DD-r²SCAN gives the complex formed by a Hf-on-Al substitution and a Hf-on-Al substitution in θ-aluminum(III) oxide (space group C2/m, monoclinic) (lowest formation energy configuration for each q) (remark: the supercell may bias an open shell's anisotropy; not checked against measurements) a lowest principal value of the elastic dipole tensor for q = +1, E_F = E_VBM (positive = expansive) of 27.8 eV, a middle of the three eigenvalues of the elastic dipole P, charge state q = +1, Fermi level pinned at the VBM, P > 0 for expansion of 29.7 eV and a P_max(q = +1, E_F = E_VBM), largest eigenvalue of the elastic dipole tensor (positive = expansion) of 35.3 eV.

DD-r²SCAN predicts that the complex formed by a Sc-on-Si substitution and a Si antisite on the C site in 4H-carborundum (lowest formation energy configuration for each q) (remark: not checked against measurements) has a lowest principal value of the elastic dipole tensor for q = +1, E_F = E_VBM (positive = expansive) of 12.0 eV, a middle of the three eigenvalues of the elastic dipole P, charge state q = +1, Fermi level pinned at the VBM, P > 0 for expansion of 29.2 eV and a P_max(q = +1, E_F = E_VBM), largest eigenvalue of the elastic dipole tensor (positive = expansion) of 37.0 eV.